Computed values

- C10H14GeN6O4 (C2/c): r2SCAN+rVV10 ΔE_f -0.21 eV per atom
- perovskite TlCrO3: r2SCAN+U convex hull distance ΔE_hull 50 meV atom⁻¹, ρ_calc 9.11 g/cm^3, formation energy E_f calculated with spin–orbit coupling (SOC) -1.589 eV per atom
- Ba8HfTi7O24 (I4mm, tetragonal): GW (G0W0 from r2SCAN) theoretical bandgap energy 3.60 eV
- CaZn4Sn3 (P4/mmm, tetragonal): r2SCAN meta-GGA average QTAIM atomic volume of Ca 16.9 Å³, average QTAIM atomic volume of Zn 19.1 Å³, average QTAIM atomic volume of Sn 30.1 Å³
- HgCd4O5 (I4/m): r2SCAN meta-GGA elastic stiffness constant C11 197 GPa, elastic stiffness constant C12 116 GPa, elastic stiffness constant C13 119 GPa, elastic stiffness constant C33 210 GPa, elastic stiffness constant C44 45.9 GPa, elastic stiffness constant C66 42.6 GPa
- CsSrVI6 (C2, monoclinic): r2SCAN+U+rVV10 ΔE_f -1.24 eV per atom
- Sc3Co2Ge3 (Cmcm): r2SCAN meta-GGA magnetic moment per atom 0.00 μB per atom
- K2PaS3 (C2/m, monoclinic): r2SCAN+rVV10 volume 27.8 Å³ per atom
- NbV8Al2 (C2/m): r2SCAN meta-GGA volume 14.4 Å³ per atom
- LaMg2Ag (Cmcm): r2SCAN meta-GGA compression modulus 48 GPa
- Rb2NiPdCl6 (Fm-3m, cubic): r2SCAN+U magnetic moment per atom 0.00 μB per atom
- Na6HgF12 (R-3, rhombohedral): r2SCAN meta-GGA μ_Hg 0.57 μ_B
- Ca3InAs3 (Pnma, orthorhombic): r2SCAN+rVV10 electron effective mass m_e* along the b direction 0.15 m0, effective electron mass in the a direction 0.51 m0, electron effective mass m_e* along the c direction 2.8 m0
- Bi3Se4Br (C2/m): r2SCAN shifted to the HSE06 gap + spin-orbit coupling long-wavelength refractive index 3.65, electronic contribution to the dielectric constant 13.3, 589 nm refractive index 4.72, long-wavelength birefringence 0.561, birefringence Δn at 589 nm 0.887, direct-transition absorption onset at α = 1 × 10⁴ cm⁻¹ 1.22 eV
- Sc5SeS4 (Immm): r2SCAN meta-GGA plasma frequency ω_p 5.82 eV, root-mean-square Fermi velocity 6.64 ×10⁵ m/s, ρ·λ 10.1 ×10⁻¹⁶ Ω m², smallest principal plasma frequency 5.44 eV, max. plasma freq. 6.25 eV, product of bulk resistivity and mean free path (ρ_0λ) along the optimal axis 8.99 ×10⁻¹⁶ Ω m²
- KAuAsS3 (C2/m, monoclinic): r2SCAN+rVV10 volume 25.3 Å³ per atom